DFT results

## LaP₃O₉ (C222₁)
SevenNet-l3i5 (machine-learned potential) results
energy of formation: -2.5 eV per atom

## wolframite-type ScTaO₄(001) surface, 5.1 Å thick film
DFT-PBEsol results
electron affinity: 4.0 eV

## InGa3Se4 (Cm), sheet, 1 layer
r2SCAN+rVV10 results
remark: doubtful: it includes the strain energy of another functional's geometry
energy of formation: -0.6 eV per atom

## orthorhombic WP(001) surface, 12.5 Å thick film
DFT-PBEsol results
density of states within about 0.2 eV of the Fermi level: 0.506 states/eV per atom